compound  space group  functional  net magnetization [μB/atom]
HfVP  Pnma, no. 62  GGA-PBE  0.0